Simulation summary

Crystal; Space group; Theory; Volume [Å³/atom]
Bi2Ge2Te5; Cm; PET-OMat-S (machine-learned potential); 34.2
Si4C3Ge; P3m1; rev-vdW-DF2; 13.4